Compound	Symmetry	System	Method	Remark	Result
zinc-blende gallium arsenide	F-43m	vacant arsenic site complexed with substitutional beryllium on the gallium site, Q = +1, S = 1/2, point group ~Cs	r2SCAN on HSE06 geometries	this charge is never the stable one	net unpaired spin on all arsenic atoms combined 0.26 electrons; net unpaired spin on all beryllium atoms combined 0.03 electrons; net unpaired spin on all gallium atoms combined 0.70 electrons
gas-phase dissociation WCl5(NHtBu) → WCl4(NHtBu) + Cl	-	-	ωB97M-V//ωB97X-D3(BJ)	not checked against measurements	bond dissociation energy (BDE) at 0 K 1.76 eV
a-Ga-Zn-O (cation ratio Ga:Zn = 1:2)	-	O atom (bonded to 2 Ga and 1 Zn; 3.23 Å from the defect) at an O vacancy holding two H (charge 0; as two H on metals; the missing O was bonded to 1 Ga and 3 Zn; nearest metals Ga at 1.8 Å, Zn at 2.1 Å, Zn at 2.2 Å, Zn at 3.1 Å and Zn at 3.2 Å)	LAK on r2SCAN geometries	such values missed their lab check; a learned potential made the glass; includes a lasting rearrangement of the glass	¹⁷O quadrupolar coupling constant C_Q 4.87 MHz
reaction Rh(Me-amd)(CO)2* → Rh(CO)2* + Me-amd* on Rh(111) precovered with 10.2 Si per nm²	-	1.57 nm² cell, Me-amd: N,N'-dimethylacetamidinate	optB88-vdW//rev-vdW-DF2	the same calculation in rev-vdW-DF2 missed its lab check on clean surfaces' barriers; the surface itself rearranges	intrinsic activation energy of the surface step, from the adsorbed reactant 0.07 eV; transition-state energy relative to the gas-phase reactant -3.40 eV
hydrogen-terminated germanium (110) with one Ge-H bond per top-layer atom	-	etch step F2(g) → 2 F (together on the site's own Ge), with the surface's Ge-Ge (the named bond) and Ge-F parted, and Ge-F formed (the first reaction of F2 near the Ge-Ge back bond of (*Ge)(*GeH)2GeF), in-plane cell area of 1.36 nm²	rev-vdW-DF2//r2SCAN+rVV10	not checked against measurements	adsorption energy ΔE_ads of the unreacted species (more negative = more strongly bound) -0.18 eV; ΔE (separated reactants → product) -5.90 eV
ordered Hf0.5Zr0.5O2	Cmmm	palladium at an interstitial site	G₀W₀@r2SCAN + r2SCAN relaxation energies	a lower state may be missing; less sure for a partly filled d or f shell; a charge may not be stable; the host's gap may be too narrow; not converged with the cell's size; not checked against measurements	E(2+/+) - E_VBM 2.60 eV; E(+/0) - E_VBM 2.98 eV
an O vacancy near the interface of amorphous Al2O3 on amorphous SiO2	-	2.1 Å into the amorphous Al2O3 from interface 1, total charge 0, reaction: the O vacancy + H2 → 2 H on its cations	HSE06 hybrid DFT	one path at one site in one model; not checked against measurements	E_FS − E_IS -1.61 eV
fluorinated m-HfO2(-111), F areal density 18.3 × 10¹⁴ cm⁻²	-	ligand transfer F* + NbCl5 → Cl* + NbFCl4, which hands Cl to a top Hf atom (originally bonded to 5 F and 3 O), cell area 1.31 nm²	HSE06-D3(BJ)//r2SCAN+rVV10	not checked against measurements; the product has a lower form; the starting site has a lower form; the surface is metastable, as it has a lower form	ΔE from the most strongly bound state found to the isolated products 1.83 eV
a Si dangling bond (backed by one Ge, one O and one Si) near the interface of SiO2 on Si0.5Ge0.5(001) strained to Si	-	0.7 Å into the Si0.5Ge0.5 from interface 2, total charge 0, reaction: Si-H → H in one of that atom's back bonds	HSE06 + transition-state theory with a kT/h prefactor	one path at one site in one model; this method missed its lab check	log10(k_forward [s⁻¹]), ZPE included, at 125 °C -10.8; log10(k_forward [s⁻¹]), ZPE included, at 400 °C -0.9
pristine (-111) facet of m-ZrO2	-	C atom (bonded to 3 H and C; one of 4 alike) of intact adsorbed SiH3(NiPr2), surface coverage 0.75 nm⁻²	HSE06 ΔSCF on r2SCAN+rVV10 geometries	not checked against measurements	C 1s core-electron binding energy shift (ΔCEBE) relative to C bound to 3 H and C in an isolated SiH3(NiPr2) molecule -0.79 eV
Si0.5Ge0.5(100), with OH on each dimer's Si and H on its Ge, on alternate sides of the row	-	band of the umbrella of CH3 bonded to Si (3 modes per cell) at the reacting site after the step O-H* + SiMe3(NMe2) → O-SiMe3* + HNMe2, 1.2 nm² cell	DFT (PBEsol)	one random arrangement of the alloy; the product may have lower forms	mean harmonic wavenumber weighted by IR intensity 1198 cm-1
(101) surface of α-cristobalite SiO2 with 4.9 Q³ silanols/nm²	-	band of the Si-O stretch of O bonded to Ru and Si (one mode per cell) at the reacting site after the step O-H* + RuCpEt(CO)2 → O-Ru(C5H5)(CO)2* + C2H6, simulation cell of 1.6 nm²	rev-vdW-DF2	not checked against measurements; the product may have lower forms	integrated IR absorption intensity per cell, polarised along the surface normal 320 km/mol